Computed values

* Si (elemental silicon), defect pair of a substitutional N impurity and interstitial F, charge 0, C1 but nearly Cs symmetry, local vibrational mode: the highest of 3, mainly a stretch of Si-F: HSE06 at r2SCAN's lattice harmonic wavenumber (64-site cell, one k-point) 845 cm-1
* quartz (silicon dioxide) (space group P3₂21), defect pair of C incorporated on the O sublattice and Ge incorporated on the Si sublattice, charge 0, C1 symmetry, local vibrational mode: the only one, an asymmetric Si-C-Ge stretch, in a phonon gap: r2SCAN (remark: its lab check passed, but had no case like this) harmonic wavenumber 1029 cm-1, harmonic wavenumber (¹³C in place of ¹²C at the defect's C) 1000 cm-1